Crystal	Space group	System	Theory	Remark	Result
Cd₅SeTe₄	R3m, rhombohedral	Sb_Te center (site 4 of 4), dopant: Sb, 8.33%	DFT (PBE)	doubtful: the moment doesn't fit the electron count, so bands are partly filled on this k-mesh	net spin magnetic moment per cell 0.554 μB; maximum site-projected spin moment 0.083 μB
(0001) MnCu₂ surface	P-3m1, trigonal	18.7 Å thin film	DFT (r2SCAN)	doubtful	WF 5.10 eV